First-principles data

When a Ga atom (bonded to 6 O at 1.89 to 2.29 Å; 3.3 Å from the defect's centre; 0.2 Å into the amorphous InGaZn4O7 from the interface) at an O vacancy with added NH (charge +6; 1.6 Å into the amorphous InGaZn4O7 from the interface) in a stack of a-HfO₂-coated a-InGaZn₄O₇ is calculated with r2SCAN ΔSCF on HSE06 geometries (remark: atoms' shifts narrowly missed their lab check; one small model of the interface; includes a wider rearrangement of the stack; an unsure alignment; atoms move off their sites; the passivant doesn't stay bonded at the defect), the change in the same atom's Ga 2p binding energy on introducing the defect is 0.46 eV.
When the protonolysis reaction Ta(CH₃)₃(NH₂)Cl(g) + NH₃(g) → Ta(CH₃)₃(NH₂)₂(g) + HCl(g) is calculated with ωB97X-D3(BJ), the ΔSr(T = 298 K, P = 1 bar) is -21.5 J/(mol K) and the change in zero-point energy on reaction is -9.2 kJ/mol.
We ran HSE06 on r2SCAN+rVV10 geometries on Hf₀.₇₅Zr₀.₂₅O₂:La (Pca2₁, 6.25% cation-site substitution, 1.56% of O sites vacant for charge balance) (stress-free, one quasi-random Hf23Zr7La2O63 cell, uniform polarization reversal with the polar and spacer layers swapping roles) (remark: not checked against measurements) and found that its ferroelectric switching barrier is 56.3 meV per formula unit.
When the NH(a) → H(a) + N(a) dissociation step on the Al-terminated Ni₂Al₃(10-11) facet is calculated with harmonic transition-state theory on r2SCAN+rVV10//rev-vdW-DF2 (remark: the same calculation in rev-vdW-DF2 missed its lab check on barriers), the 200 °C forward rate constant, log10(k/s⁻¹) is -1.3, the 300 °C forward rate constant, log10(k/s⁻¹) is 1.2, the 400 °C forward rate constant, log10(k/s⁻¹) is 3.0 and the log10 of the reverse rate coefficient in s⁻¹ per surface site at 300 °C, for unit coverages of the reacting species is -4.9.
We ran binary-encounter-Bethe (BEB) theory on G0W0 levels//ωB97X-D3(BJ) on gaseous MgCl(OiPr) (name: chloro(isopropoxo)magnesium) (remark: not checked against measurements) and found that its electron-impact TICS at 10 eV is 0.00311 Å², its electron-impact TICS at 12 eV is 0.482 Å², its electron-impact TICS at 15 eV is 2.45 Å², its electron-impact TICS at 20 eV is 6.38 Å², its electron-impact TICS at 30 eV is 11.7 Å² and its electron-impact TICS at 50 eV is 16.0 Å².
We ran rev-vdW-DF2 on the reaction Ir(MeCp)(cod)* + O* → Ir(cyclo[C(CH2)CHCHCHCH])(cod)* + OH* on Ir(111) precovered with 5.0 O per nm² (1.61 nm² cell, cod: 1,5-cyclooctadiene) and found that its r(C···H) of the scissile bond in the transition structure is 1.45 Å, its hydrogen-oxygen distance in the activated complex (bond being formed) is 1.16 Å, its transition-state imaginary-mode wavenumber with immobile slab atoms, sign dropped is 1023 cm⁻¹, its net adsorbate charge at the transition state from Bader analysis is -0.14 e and its E_ZPE(TS) − E_ZPE(IS) is -0.13 eV.
When a free-standing fluorite (Fm-3m) CeO₂(100) slab with 6 cation layers (at -2% biaxial strain, bare) is calculated with r2SCAN+rVV10 (remark: not checked against measurements), the average cation Bader charge in cation layer 1 from the surface (averaged over both surfaces) is 2.32 e, the average cation Bader charge in cation layer 2 from the surface (averaged over both surfaces) is 2.38 e and the average cation Bader charge in cation layer 3 from the surface (averaged over both surfaces) is 2.38 e.
We ran harmonic transition-state theory on RPBE//rev-vdW-DF2 on the dissociation of MoCl₄* into MoCl₃* and Cl* on the Si-terminated (112) surface of tetragonal MoSi₂ precovered with 16.9 Si/nm² (1.24 nm² cell) (remark: the surface itself rearranges; the layer rearranges into a lower form than its reference; the layer has a lower arrangement that the search missed; counts from the reactant's rearranged layer; the barrier may be too low, as DFT didn't follow the whole path; may be too fast, as any rise to the separated fragments isn't counted) and found that its 200 °C forward rate constant, log10(k/s⁻¹) is 11.5, its 300 °C forward rate constant, log10(k/s⁻¹) is 11.8 and its 400 °C forward rate constant, log10(k/s⁻¹) is 12.0.
We ran hybrid DFT (HSE06) on the (Al_{Hf}–V_{O}) defect complex in monoclinic hafnia in P2₁/c, No. 14 (on the O site with 4 Hf neighbours at a mean 2.20 Å, net spin 0 μB at charge -1 and 1 μB at charge -2) (remark: the pair isn't bound at some charges; such values missed their lab check) and found that its Franck–Condon shift dFC in charge state -1, from the geometry of charge state -2 is 0.87 eV, its SHR in charge state -1, from the geometry of charge state -2 is 24, its ħω_eff, charge state q = -1, along the -1/-2 configuration coordinate is 29 meV and its ħω_eff, charge state q = -2, along the -1/-2 configuration coordinate is 28 meV.
We ran DFT-PBEsol on diffusion of the Al vacancy along the coincidence interface of NiAl(110) with N-terminated wurtzite AlN(000-1) (matched at 8:11 surface cells, rotated by 12.4°, AlN strained by 3.7% and -2.7%) (remark: the same calculation in r2SCAN missed its lab check; an idealized interface) and found that its migration barrier along [001] is 2.53 eV, its migration barrier along [1-10] is 2.72 eV, its migration barrier along the easiest direction, referenced to bulk is 0.62 eV and its migration barrier in the easiest direction minus the bulk's, plus the segregation energy is -0.78 eV.
We ran hybrid DFT (HSE06) on the (Zr_{Si}–Oᵢ) defect complex in α-quartz silica in P3₂21, No. 154 (net spin 0 μB at charge 0 and 1 μB at charge -1) (remark: a lower electronic state was found; from an extrapolated curve; such values missed their lab check) and found that its Franck–Condon shift dFC in charge state -1, from the geometry of charge state 0 is 5.05 eV and its SHR in charge state -1, from the geometry of charge state 0 is 100.
When Re on Al's site in α-Al2O3 in R-3c (charge +2, spin 1, about C1 symmetry, nucleus: Al with 6 O at 1.84 to 1.96 Å, 3.33 Å from the atom with the most spin, the higher in axial coupling's size of 2 such) is calculated with hybrid DFT (HSE06), the ²⁷Al CQ is -1.93 MHz, the EFG asymmetry parameter η is 0.31, the spin-up minus spin-down electron count in the atom's Voronoi cell is 0.006 electrons, the Ns↑ − Ns↓ in the atom's PAW sphere is 0.002 electrons, the PAW-sphere p spin population of the atom is 0.003 electrons and the d contribution to the site's PAW-sphere spin magnetisation is 0.002 electrons.
We ran optB88-vdW//rev-vdW-DF2 on atomic N adsorbed on Mo(110) precovered with 1.1 PhMe per nm² (1.75 nm² cell) (remark: the same calculation in rev-vdW-DF2 missed its lab check on clean surfaces; the clean surface's cell may differ in width) and found that its coverage-induced change in adsorption energy from the clean surface (positive if weaker) is -0.04 eV.
When cleavage along a (0001) plane decorated with He interstitials in cobalt in P6₃/mmc, No. 194 (4.78 He per nm² or 1 per 4 primitive cells of the plane, neutral cell, cut between atomic planes 1.98 Å apart, with He on the relaxed surface after cleaving) is calculated with DFT-PBEsol (remark: the guest has left the surface), the QTAIM atomic charge q(He) is 0.00 e and the magnetic moment on the He atom is 0.00 Bohr magnetons.
We ran DFT (r2SCAN) on Ca on Ga's site next to N on O's site in beta-Ga2O3 in C2/m (charge +3, at a 6-fold site of Ga and a 3-fold site of O, C1 symmetry, local vibrational mode: the 2nd highest of 2, an asymmetric O-N-O stretch) and found that its KE(defect N)/KE(mode) is 0.61, its squared amplitude of the normalised mass-weighted eigenvector on one O atom at a distance of 1.37 Å from the defect N is 0.18 and its squared amplitude of the normalised mass-weighted eigenvector on one O atom at a distance of 1.35 Å from the defect N is 0.12.
We ran transition-state theory on PBEsol with r2SCAN+rVV10's prefactor on a single S adatom on clean AlN(10-10) (remark: the same calculation in r2SCAN+rVV10 missed its lab check on barriers; assumes that the spin changes freely along the path) and found that its hopping rate per path in the easiest direction at 25 °C is 7.9e-14 s⁻¹, its hopping rate per path in the easiest direction at 100 °C is 1.5e-08 s⁻¹, its hopping rate per path in the easiest direction at 250 °C is 0.015 s⁻¹ and its hopping rate per path in the easiest direction at 400 °C is 33 s⁻¹.
We ran ωB97M-V/SMD//B3LYP-D4 on Si-O bond breaking by H2O in the water-solvated Si(OH)₂F-OSi(OH)₃ cluster model of SiO₂ (4 further explicit waters, in pure water, associative path) (remark: this method missed its lab check) and found that its Gibbs free energy of activation ΔG‡ at 25 °C for the greatest climb from the reactants or any previously reached minimum is 50.3 kJ/mol and its log10(k_Eyring/s⁻¹) per bond at 25 °C in pure water is 4.0.
When 5.3 nm⁻² HF adsorbed on β-Si₃N₄(0001) with 6.0 nm⁻² NH₂ and 6.0 nm⁻² NH (1.50 nm² cell) is calculated with r2SCAN+rVV10, the highest occupied energy level in the top half of the slab with respect to vacuum is -4.75 eV and the LUMO level of the upper half of the slab relative to vacuum is -0.66 eV.
We ran r2SCAN with half a core hole on an O atom (neighbours Ga at 1.89 Å (which has 4 O), Ga at 1.89 Å (4 O), In at 2.27 Å (5 O), Zn at 2.43 Å (5 O)) in amorphous In-Ga-Zn-O (In:Ga:Zn = 1:4:1) (defect-free, quenched sample 2, 1 eV broadening, energy scale calibrated to ZnO's measured peak) (remark: such values missed their lab check; a learned potential made the glass) and found that its oxygen K-edge XAS onset (0.25 Mb cross-section threshold) is 532.66 eV, its centroid energy of the O K-edge absorption spectrum between 528 and 548 eV is 538.70 eV, its O K-edge NEXAFS peak position (1st of 3) is 535.2 eV, its absorption peak position E_peak at the O K edge (peak 2 of 3) is 538.0 eV and its position of the 3rd of 3 oxygen K-edge X-ray absorption peaks is 540.8 eV.
When an O atom (bonded to 2 In and 2 Zn; to 2 In and 3 Zn without the defect; 2.58 Å from the defect) at an O vacancy holding one H (charge -1; as H on metal; the missing O was bonded to 3 In and 1 Zn; nearest metals In at 2.0 Å, In at 2.0 Å, Zn at 2.3 Å, In at 2.5 Å and In at 3.7 Å) in amorphous In-Ga-Zn-O (In:Ga:Zn = 5:1:3) is calculated with DFT (r2SCAN) (remark: not checked against measurements; a learned potential made the glass; it may ionize in a larger cell; metals trap two of the electrons, and in HSE06 such forms are almost never as stable as charge +1; without the cell's charged background, about 0.2 eV higher per unit of positive charge; with the core hole its sign may differ), the initial-state O 1s core-level shift (CLS) from the mean O binding energy in the defect-free film is -0.68 eV and the O 1s binding energy shift in the initial-state approximation, relative to the same atom without the defect is -0.46 eV.
When Cl⁻ production by DEA to gas-phase ScCl₂(NiPr₂) with ScCl(NiPr₂) as the neutral fragment is calculated with ωB97M-V//ωB97X-D3(BJ) (remark: not checked against measurements), the minimum energy thermochemically required for the reaction at 0 K is 1.78 eV.
When V_O with 2 added H near the a-Hf₀.₅Zr₀.₅O₂/a-SiO₂ interface (1.2 Å into the amorphous Hf0.5Zr0.5O2 from interface 1) is calculated with DFT (r2SCAN) (remark: one site in one model; one charge is only metastable; the passivant doesn't stay bonded at the defect; its depth differs with its charge; the same calculation in HSE06 missed its lab check), the thermodynamic transition level ε(+3/+2) relative to the valence band maximum of amorphous Hf₀.₅Zr₀.₅O₂ is -0.02 eV.
When a Ga atom (bonded to 4 O; 3.88 Å from the defect) at an O vacancy (charge +2; the missing O was bonded to 1 In, 1 Ga and 1 Zn; nearest metals In at 2.2 Å, Ga at 2.5 Å, Zn at 2.7 Å, Zn at 2.7 Å and In at 3.5 Å) in amorphous In-Ga-Zn oxide (In:Ga:Zn = 3:2:1) is calculated with DFT (r2SCAN) (remark: such values missed their lab check; a learned potential made the glass), the gallium-71 quadrupolar coupling C_Q is -10.9 MHz and the EFG asymmetry parameter η is 0.86.
When the aqueous cleavage of the Si-O bond of SiF3-OZr(OH)3 (a cluster model of a silicate of Zr) by water (3 further explicit waters, in pure water, associative path) is calculated with PBE0-D3(BJ)/SMD//B3LYP-D4 (remark: this method missed its lab check; the change with temperature is unreliable; the metal has fewer neighbors than in many solids, so may react far more easily than its film; the metal may hold too few waters; forms with a further bridge, which can be much lower, were left out), the log10(k_Eyring/s⁻¹) per bond at 80 °C in pure water is 5.6 and the log10(k_Eyring/s⁻¹) per bond at 160 °C in pure water is 6.9.